Calculated properties

VTiO₄ in Imm2, no. 44 by RPBE (remark: doubtful: differences from other cells or methods may come from unequal k-meshes, smearings or other settings) -> spin polarisation near the Fermi level 96.71 %
NiPtFeMn in Cmmm, no. 65, at 3 GPa by LDA -> spin polarisation near the Fermi level -2.52 %, largest spin moment on one atom 2.325 μB
Nb₂Ru₃N₅ in R-3m, no. 166, keeping the Ti₃Nb₂N₅ lattice by PBE -> spin polarisation near the Fermi level -14.87 %
Co₃Fe₅B₄ in Cm, no. 8, (010) in-plane biaxial strain of -0.8% by LDA -> spin polarisation near the Fermi level -16.16 %, largest spin moment on one atom 1.611 μB, energy relative to the unstrained cell 1.927 meV/atom, mean in-plane stress, positive in tension -4.270 GPa
VLi₈O₆ in R-3, no. 148, +2.25% biaxial strain in (0001), no Poisson relaxation by PBE (remark: doubtful) -> spin polarisation near the Fermi level 99.69 %
Ni₂Ir₄Fe₃Si₃ in P-3m1, no. 164 by PBE -> spin polarisation near the Fermi level -42.16 %, largest spin moment on one atom 2.827 μB
MoLa₂N₂O₂ in P-6m2, no. 187, at 2.5 GPa by PBE+U (remark: doubtful) -> spin polarisation near the Fermi level -30.99 %
BiMnO3 in Pm-3m by PBEsol -> spin polarisation near the Fermi level -23.14 %, largest spin moment on one atom 3.328 μB; vs expt.: BiMnO3 (monoclinic perovskite, C2): ordered moment 3.2 μB (for Mn, 20 K, neutron powder diffraction)
PtMnSb in P4/nmm, no. 129 by SCAN -> spin polarisation near the Fermi level -0.55 %, largest spin moment on one atom 3.972 μB; vs expt.: PtMnSb (half-Heusler, F-43m): ordered moment 4.02 μB (for Mn, spin moment only, XMCD sum rules)
AlCoLa₂O₆ in P4/mmm, no. 123, (100) in-plane biaxial strain of +2% by AM05 (remark: doubtful: the k-mesh, or the interpolation on it, may be too coarse) -> spin polarisation near the Fermi level -77.19 %, largest spin moment on one atom 0.573 μB
Ru₂LaKO₆ in P4/mmm, no. 123, +2.4% [001] uniaxial strain, lateral dimensions fixed by PBE (remark: doubtful) -> spin polarisation near the Fermi level 21.00 %, largest spin moment on one atom 0.806 μB
Fe4Co3Pd in Im-3m by LDA -> spin polarisation near the Fermi level -60.20 %, largest spin moment on one atom 2.639 μB
Ni₃Pd₂RuFe₂ in Pmm2, no. 25 by PBE -> spin polarisation near the Fermi level -11.45 %, largest spin moment on one atom 3.050 μB
CuGdAs₂ in P4/nmm, no. 129 by PBE (remark: doubtful) -> spin polarisation near the Fermi level -0.05 %
FeMnLi₂O₄ in I-4m2, no. 119 by PBE -> spin polarisation near the Fermi level -44.09 %, largest spin moment on one atom 3.755 μB
cubic perovskite BaRuO3 in Pm-3m by PBEsol -> spin polarisation near the Fermi level 3.43 %